1. the gas-phase dissociative electron attachment e⁻ + SiMe3(OtBu) → SiMe3⁻ + OtBu: r2SCAN-D4//ωB97X-D3(BJ) (remark: not checked against measurements) thermodynamic threshold energy at 0 K 4.05 eV
2. gas-phase EI fragmentation ReO₂Cl₃ + e⁻ → [ReOCl₃]⁺ + O + 2e⁻: B2GP-PLYP-D3(BJ)//ωB97X-D3(BJ) (remark: not checked against measurements) thermodynamic threshold energy at 0 K 13.56 eV
3. dissociative electron ionisation of an isolated TaF₅(OH₂) molecule into TaF₅⁺, neutral H₂O and 2 outgoing electrons: ωB97M-V//ωB97X-D3(BJ) (remark: not checked against measurements) thermodynamic threshold energy at 0 K 14.28 eV
4. gas-phase EI fragmentation CoO(OH) + e⁻ → [Co(OH)]⁺ + O + 2e⁻: CCSD(T)//ωB97X-D3(BJ) (remark: not checked against measurements; a large triples correction) thermodynamic threshold energy at 0 K 12.64 eV